Calculated properties

Within r²SCAN, the (010) surface of AgTl2CrCl6 (C2/m) (13.8 Å film) (remark: doubtful: it includes the strain energy of another functional's geometry) is found to have an E_surf of 0.2 J/m^2.

Within r²SCAN, K2PbMo2O8 (R-3m) (remark: doubtful) is found to have a m_e* of 1.54 m_e.

Within OFR2, substitutional potassium on the barium site (KBa) (site 1 of 2) in Ba3 Fe2 O9 Zn1 (P-3m1) (1 out of 6) (remark: doubtful: it includes the strain energy of another functional's geometry) is found to have a ΔE_sub of 4.4 eV.

The (1 0 0) face of Fe3 Pt1 (I4/mmm) (5.5 Å thick) was studied in HSE (remark: doubtful: the run may have ended in a false, metastable or unconverged electronic or spin state), where its net magnetic moment μ equals 2.5 μB/atom.

Within r2SCAN-L, the (001) surface of V5Al2 (C2/m) (6.6 Å film) (remark: doubtful: it includes the strain energy of another functional's geometry) is found to have an E_surf of 2.5 J/m^2.

A neutral antimony vacancy defect (VSb) (site 2 of 7) in Ga6 In1 Sb7 (P1) (28-atom cell, chemical potentials of the pure elements) was studied in r²SCAN, where its E_f equals 2.6 eV.

Within DD-r2SCANH, ordered Sc0.4In0.4Ga0.2N (Immm) is found to have a calculated largest gap near E_F of 2.097 eV and a calculated E_gap (HOMO-LUMO) of 2.097 eV.

The (1 1 0) face of Au1 Ga1 Zr1 (Pnma) (3.4 Å thick) was studied in GGA-PBEsol, where its E_surf equals 1.7 J/m^2.